First-principles data

DFT-r2SCAN run on HfB2 (space group P6/mmm), La on Hf's site, rich limits set by the pure elements or spontaneous vacancies, ignoring other compounds (remark: not checked against measurements; may not be converged with the cell's size) finished: solution energy of La under Hf-rich conditions, relative to bulk La = 4.80 eV, solution energy of La under B-rich conditions, relative to bulk La = 1.59 eV
r2SCAN+rVV10 run on otherwise hydrogen-saturated 2×1 silicon (001) surface, band of the bend of SiH bonded to three Si (2 modes per cell) at the reacting site after the step H2O(g) → OH* + H* (at the two atoms of one dimer (bare Si and bare Ge)), 2.4 nm² supercell (remark: the product may have lower forms) finished: intensity-weighted average harmonic wavenumber = 623 cm-1, harmonic vibrational frequency upon H-to-D isotopic substitution = 461 cm-1
LAK on r2SCAN geometries run on a-In-Zn-O (cation ratio In:Zn = 1:5), Zn atom (neighbours O at 1.87, 2.00 and 2.01 Å; nearest metal In at 2.86 Å; 2.04 Å from the defect) at an O vacancy with one H 3.3 Å away (charge 0; as H on metal; the missing O was bonded to 4 Zn; the metals nearest to the vacant site are In at 1.8 Å, Zn at 2.0 Å, Zn at 2.1 Å, In at 2.5 Å and Zn at 3.4 Å) (remark: a learned potential made the glass; it may ionize in a larger cell; this form is never the stable one in HSE06) finished: l = 0 component of the spin population in the atom's PAW augmentation sphere = 0.048 electrons, np↑ − np↓ within the atomic PAW sphere = 0.049 electrons, d-projected spin population within the atomic PAW sphere = 0.004 electrons
RPBE//r2SCAN+rVV10 run on fluorinated (-111) facet of m-HfO2 carrying 18.3 F per square nanometre, reaction Hf(CH3CN)2* + 4 F* → Hf vacancy + HfF4(CH3CN)2(g) at a top Hf atom (originally bonded to 6 F; already out on the surface, 6.3 Å from its lattice site), surface: rebuilt, cell area: 1.31 nm² (remark: not checked against measurements; the surface has many rebuilt forms, and lower ones may exist; the surface is metastable, as it has a lower form) finished: ΔE_des of the etch product = 0.94 eV
optB88-vdW on rev-vdW-DF2 geometries run on bare MgO(100), ordered monolayer of the thiol C12H26S (R-SH → RS* + H*, R = dodecyl, H* on a surface anion), 3.79 molecules per nm², 1 per cell (remark: not checked against measurements; protons moved, so the layer isn't quite the equation's product) finished: grafting energy per molecule from the vapour onto the ungrafted surface (favourable when negative) = -1.89 eV
DFT-HSE06 run on wurtzite GaN (space group P63mc), Mn on Ga's site next to Sn on Ga's site, in its lowest form at each charge (remark: a doubtful electronic state; it may have changed its form; not checked against measurements) finished: E_form(ε_biax = -2%) − E_form(ε_biax = 0), (001) plane, q = +1, EF = EV = 350 meV
rev-vdW-DF2 run on interstitial B in the subsurface of Si-terminated NiSi2(111), 2.0 B nm⁻², minimum-energy site for 2.58 Å ≤ depth ≤ 5.16 Å (remark: this method missed its lab check on pure metals) finished: absorption energy of B relative to BH3(g) − 3/2 H2(g) (negative = exothermic) = 1.99 eV, energy difference ΔE with respect to B at the surface adsorption site = 1.16 eV
optB88-vdW//rev-vdW-DF2 run on Co(acac)2 adsorbed on Si-terminated CoSi2(111) precovered with 2.7 N(CH3)2 per nm², 1.49 nm² cell, acac: acetylacetonate (remark: the same calculation in rev-vdW-DF2 missed its lab check on clean surfaces) finished: surface binding energy of the adsorbate, Eb (negative if bound) = -1.89 eV, change in adsorbate binding energy from the clean surface (positive = weakened, negative = strengthened) = 0.10 eV
G0W0@ωB97X-D3(BJ)//ωB97X-D3(BJ) run on gaseous SiH(vinyl), name: hydrido(vinyl)silicon (remark: not checked against measurements) finished: ionisation energy of occupied level 8, counted from the highest, degenerate levels grouped = 24.7 eV
r2SCAN on r2SCAN+rVV10 geometries run on Cl:Si0.5Ge0.5(100)-(2×1) with both atoms of every dimer singly Cl-terminated, N atom (bonded to 2 H and C, and to Si of the surface; donating 2 H bonds to Cl) of intact adsorbed aniline, coverage = 0.82/nm2 (remark: one random arrangement of the alloy) finished: Bader atomic charge q(N) in the electronic ground state = -1.44 e, Q_Bader of N (final state, incl. core-hole charge) = -1.39 e, number of electrons gained by the adsorbate on core-hole formation from Bader analysis, which overestimates the charge transfer = 0.24
PBE0-D3(BJ)//ωB97X-D3(BJ) run on gaseous V(NtBu)F3, name: (tert-butylimido)trifluorovanadium (remark: not checked against measurements; the double hybrid and the other functionals disagree) finished: IE_v = 10.41 eV
HSE06 on r2SCAN geometries run on a-Ga-Zn-O (cation ratio Ga:Zn = 1:5), O atom (bonded to 4 Zn at 1.95 to 2.03 Å) (the higher in coupling of 2 such), melt-quench model no. 7, without defects (remark: such values missed their lab check; a learned potential made the glass) finished: ¹⁷O quadrupole coupling constant (C_Q) = 2.85 MHz